Computed values

crystal	symmetry	case	functional	remark	result
ordered In$_{0.75}$Ga$_{0.25}$Te$_{0.25}$Se$_{0.75}$	No. 156	-	r2SCAN+rVV10	-	calculated widest gap near the Fermi level 0.458 eV; calculated gap between filled and empty levels 0.458 eV
CMoTi	No. 156	(11-20) surface, 6.0 Å film	GGA-PBE	-	surface energy 3.00 J/m2
2H-TaS2	P63/mmc	sheet, 4 layers	GGA-PBE	-	density of states within about 0.2 eV of the Fermi level 0.741 states/eV per atom
magnesium metavanadate	No. 12	(110) surface, 6.5 Å film	LDA+U	doubtful: it includes the strain energy of another functional's geometry	surface energy 0.75 J/m2